Simulation summary

Formula, System, Functional, Remark, Result
reaction C2H4* → 2 CH2* on Mo/N-terminated β-Mo2N(001), -, RPBE//rev-vdW-DF2, not checked against measurements, reaction energy (each species adsorbed separately) 0.10 eV
reaction Mo((CH3)3CN)2(N(CH3)2)* → Mo((CH3)3CN)2* + N(CH3)2* on Mo(110), -, RPBE//rev-vdW-DF2, this method puts whole depositions too far uphill; a ligand is bound by another atom than usual, reaction energy (each species adsorbed separately) -0.91 eV
reaction Rh(MeCp)* + H* → Rh* + MeCpH* on Rh(211), MeCpH: 1-methylcyclopentadiene, r2SCAN+rVV10//rev-vdW-DF2, this method puts whole depositions too far uphill; the slab's lower magnetic state isn't used, reaction energy (each species adsorbed separately) 0.47 eV
the reaction Al(CH3CH(CH2)CH3)2* + RhCl(PF3)2* → Al(CH3CH(CH2)CH3)2Cl* + Rh(PF3)2* on Al/Rh-terminated RhAl(110), -, r2SCAN+rVV10//rev-vdW-DF2, this method puts whole depositions too far uphill; an adsorbate has partly split, reaction energy (each species adsorbed separately) -0.85 eV
the reaction CH3CHO* → CH3CO* + H* on Al/Co-terminated CoAl(110), -, RPBE//rev-vdW-DF2, not checked against measurements, reaction energy (each species adsorbed separately) -0.59 eV
clean (110) facet of W, "reaction IMe → C5H7N2* + H* (by C-H scission; IMe = 1,3-dimethylimidazol-2-ylidene), 1.13 nm² periodic slab model", optB88-vdW//r2SCAN+rVV10, not checked against measurements, "reaction energy (from the separated reactants to the adsorbed products, with the surface annealed) -3.58 eV"
Ir(111) + 1.0 Br nm⁻² (terrace), "etch step *IrBr2 + *Br → IrBr3(g) (the Ir is an adatom, and takes Br from the terrace), in-plane supercell area: 1.02 nm2", RPBE//r2SCAN+rVV10, not checked against measurements, reaction energy (to the adsorbed product in its lowest form found) -0.04 eV
clean C54-TiSi2(001) surface, "reaction Ru(tmm)(CO)3 → Ru(tmm)(CO)2* + CO* (Ru(tmm)(CO)3 = tricarbonyl(trimethylenemethane)ruthenium) at a full inhibitor layer of 3-hexyne (bound by hexyne → C6H9* + H*; 2.6 per nm²), less one molecule per cell,, 1.57 nm² periodic slab model", optB88-vdW//r2SCAN+rVV10, not checked against measurements; other bonds change too; the slab has a lower form, reaction energy (from the separated reactants to the adsorbed products) -1.57 eV
amorphous Al2O3 with 7.2 OH per nm², "reaction [C6H6N]* + MoO2Br2 → Br* + [C6H6N]MoO2Br at a full inhibitor layer of aniline (bound by aniline + OH* → C6H6N* + H2O; 4.5 per nm²), 1.11 nm² cell", HSE06-D3(BJ)//r2SCAN+rVV10, not checked against measurements; one patch of a glass that a learned potential made; the slab has a lower form, reaction energy (from the separated reactants to the separated products) 0.32 eV
clean (111) facet of Cu, "reaction [CHO2]* + HfCp(NMe2)3 → NMe2* + [CHO2]Hf(C5H5)(NMe2)2* (HfCp(NMe2)3 = (cyclopentadienyl)tris(dimethylamido)hafnium) at a full inhibitor layer of HCOOH (bound by HCOOH → CHO2* + ½ H2; 6.7 per nm²), 1.48 nm² periodic slab model", optB88-vdW//r2SCAN+rVV10, "not checked against measurements; a surface atom is drawn up, over an unknown barrier", reaction energy (from the separated reactants to the adsorbed products) -0.47 eV
dissociation of adsorbed WBr4 into WBr3* and Br* on Si-terminated t-WSi2(112) (tetragonal), -, rev-vdW-DF2, this method puts whole depositions too far uphill; the surface itself rearranges, reaction energy (each species adsorbed separately) -2.06 eV
TiN(100) (clean surface), "reaction MoOCl4 → MoOCl3* + Cl* at a full inhibitor layer of acetylacetone (enol) (bound by Hacac → C5H7O2* + ½ H2; 3.4 per nm²), less one molecule per cell,, 1.78 nm² periodic slab model", optB88-vdW//r2SCAN+rVV10, not checked against measurements; its electronic state is in doubt, reaction energy (from the separated reactants to the adsorbed products) -2.77 eV
a-MoO3 with 4.1 OH/nm² (Mo native oxide model), "reaction O-[C6H11]* + HfCl4 → O-HfCl3* + [C6H11]Cl at a full inhibitor layer of 3-hexyne (bound by hexyne + H* → C6H11*; 2.7 per nm²), less one molecule per cell,, 1.46 nm² periodic slab model", rev-vdW-DF2//r2SCAN+rVV10, not checked against measurements; one patch of a glass that a learned potential made, reaction energy (from the separated reactants to the adsorbed products) 0.33 eV; reaction energy (from the separated reactants to the separated products) 0.82 eV
bare monoclinic HfO2(-111), "reaction HfCl3* → HfCl2* + Cl* (further dissociation; following HfCl4 → HfCl3* + Cl*; the grafted Hf is bonded to two O of the surface), 1.31 nm² simulation cell", RPBE//r2SCAN+rVV10, not checked against measurements; the initial surface has a lower form, "reaction energy 0.70 eV; reaction energy (to the product, at the best site found) 0.26 eV"
(0001) surface of β-Si3N4 with 6.0 OH and 6.0 NH groups per square nanometre, "reaction O-H* + Ru(EtCp)(NC4H4) → O-Ru(EtCp)* + pyrrole (Ru(EtCp)(NC4H4) = (ethylcyclopentadienyl)(pyrrolyl)ruthenium), 1.50 nm² periodic slab model", r2SCAN+rVV10, not checked against measurements; the slab has a lower form, reaction energy (from the separated reactants to the adsorbed products) -0.23 eV; reaction energy (from the separated reactants to the separated products) 0.94 eV; desorption energy of the gaseous product 1.17 eV
otherwise H-covered Si(110), "reaction SnCl4(g) → SnCl3* + Cl* (dissociative adsorption) at two bonded surface atoms (bare Si and bare Si), 1.25 nm² cell", HSE06-D3(BJ)//r2SCAN+rVV10 with a CCSD(T) cluster correction, not checked against measurements, reaction energy (from the separated reactants to the product) -3.26 eV
SiF* + H* → HF* + Si* on the mixed cobalt–silicon-terminated (100) surface of CoSi, -, optB88-vdW//rev-vdW-DF2, not checked against measurements, reaction energy (each species adsorbed separately) 1.20 eV
"Cl-covered Si(001)-2×1, strained by −1.5% in its plane", "reaction C (second layer) + Si (top layer) → C (top layer) + Si (second layer) (direct exchange between the top two layers; the two bonded atoms swap places directly, with no adatom or vacancy to help), 2.29 nm² simulation cell", HSE06-D3(BJ)//r2SCAN+rVV10, not checked against measurements, reaction energy 1.40 eV
amorphous SiO2 surface with an OH density of 4.1 nm⁻², "reaction [CH3O3S]* + Ru(tmm)(CO)3 → [CH3O3S]Ru(tmm)(CO)2* + CO (Ru(tmm)(CO)3 = tricarbonyl(trimethylenemethane)ruthenium) at a full inhibitor layer of methanesulfonic acid (bound by MeSO3H + OH* → CH3SO3* + H2O; 3.4 per nm²), less one molecule per cell,, 1.45 nm² periodic slab model", r2SCAN+rVV10, not checked against measurements; one patch of a glass that a learned potential made; the slab has a lower form, reaction energy (from the separated reactants to the adsorbed products) 0.87 eV; reaction energy (from the separated reactants to the separated products) 1.15 eV
"H-covered GaN(0001), with one Si atom in the nearest like top site that isn't bonded to the site", "reaction H* + H* → H2(g) (recombinative desorption) at two neighbouring top atoms (Ga-H and Ga-H), 3/4 ML H, 1.05 nm² supercell", HSE06-D3(BJ)//r2SCAN+rVV10, not checked against measurements, "reaction energy (to the adsorbed products, before desorption) 2.09 eV"
otherwise adsorbate-free InP(001) in the 2×4 mixed-dimer structure, "reaction CH3* + H* → CH4(g) (recombinative desorption) at the two atoms of one dimer (In-CH3 and P-H), 2.77 nm² simulation cell", r2SCAN+rVV10, not checked against measurements, "reaction energy (to the separated products) -0.11 eV; reaction energy (to the adsorbed products, before desorption) -0.23 eV; desorption energy of the gaseous product 0.12 eV"
surface dissociation step SiClF* + * → SiF* + Cl* on Si/Ti-terminated Ti5Si3(0001), -, RPBE//rev-vdW-DF2, not checked against measurements; the program warned about an electronic state; its magnetic state may differ from rev-vdW-DF2's, reaction energy (each species adsorbed separately) -0.82 eV
"H-covered silicon (001) surface with 2×1 periodicity, apart from the reaction site, containing one subsurface Sb atom just under the reaction site", "reaction Cl* + H* → HCl(g) (recombinative desorption) at neighbouring atoms of two dimers in one row (Si-Cl and Si-H), 2.36 nm² simulation cell", rev-vdW-DF2//r2SCAN+rVV10, not checked against measurements, "reaction energy (to the adsorbed products, before desorption) 1.83 eV"
surface dissociation step CH4* + * → CH3* + H* on Ni/Si-terminated NiSi(111), -, optB88-vdW//rev-vdW-DF2, not checked against measurements, reaction energy (each species adsorbed separately) -0.90 eV